{"formula": "delafossite YCuO2", "sg": "R-3m", "xc": "MACE-MPA-0 (machine-learned potential)", "volume [A^3/atom]": 15.9}
{"formula": "Li2TlAlSe4", "sg": "I-4", "case": "-3% (001) biaxial strain", "xc": "PBEsol+D3(BJ)", "volume [A^3/atom]": 23.3}
{"formula": "Sc2In2YN5", "sg": "R3m", "xc": "r2SCAN", "volume [A^3/atom]": 12.5}
{"formula": "Y2ZrP3", "sg": "I4/mmm", "xc": "HSE06", "volume [A^3/atom]": 20.9}
{"formula": "MgZrCuZn", "sg": "F-43m", "xc": "HSE06", "volume [A^3/atom]": 16.9}
{"formula": "La2CaTiO6", "sg": "R-3", "xc": "HSE06", "volume [A^3/atom]": 13.6}
{"formula": "FeCu2Al4", "sg": "I4/mmm", "xc": "PET-OMat-S (machine-learned potential)", "volume [A^3/atom]": 14.1}
{"formula": "TaRu3", "sg": "P63/mmc", "xc": "PBEsol", "volume [A^3/atom]": 14.3}